{"formula": "α-quartz GeO2", "case": "defect pair of an O vacancy defect and O-site F (VO–FO), charge +1, atom: Ge with 3 O at 1.74 to 2.04 Å and 1 Ge at 2.48 Å, part of the defect", "xc": "r2SCAN ΔSCF", "remark": "such values missed their lab check", "core-level Ge 2p binding-energy shift (relative to the perfect crystal) [eV]": 0.92, "initial-state part of the Ge 2p shift (relative to the perfect crystal) [eV]": 1.37, "final-state (screening) part of the Ge 2p shift (relative to the perfect crystal) [eV]": -0.45}
{"formula": "diamond-cubic Ge", "sg": "Fd-3m", "case": "In on Ge's site next to interstitial F, at the measured lattice, charge 0, atom: Ge with 1 F at 1.85 Å and 3 Ge at 2.42 to 2.43 Å, 1.8 Å from the defect", "xc": "PBEsol ΔSCF on r2SCAN geometries", "remark": "such values missed their lab check; one k-point can split like atoms by about 0.3 eV", "core-level Ge 2p binding-energy shift (relative to the perfect crystal) [eV]": 0.56}